Computed values

Formula & Method & Remark & Minimum energy thermochemically required for the reaction at 0 K [eV] \\
\hline
dissociative electron capture by gaseous PtCl$_2$ to give PtCl⁻ and atomic chlorine & CCSD(T)//ωB97X-D3(BJ) & not checked against measurements & 1.14 \\
NH$_2$⁻ formation from SiH(NH$_2$)$_3$ by gas-phase DEA with loss of neutral SiH(NH$_2$)$_2$ & ωB97M-V//ωB97X-D3(BJ) & not checked against measurements & 4.12 \\
gas-phase ion-pair formation e⁻ + GeMe2(OMe) → GeMe(OMe)⁺ + CH3⁻ + e⁻ & ωB97M-V//ωB97X-D3(BJ) & not checked against measurements & 9.68 \\
the gas-phase dissociative electron attachment e⁻ + GeMe2Br2 → GeMe2Br⁻ + Br & PBE0-D3(BJ)//ωB97X-D3(BJ) & not checked against measurements & 1.62 \\